According to hybrid DFT (HSE06), orthorhombic perovskite SrTcO3 (space group Pnma) has a calculated min. direct gap of 2.71 eV.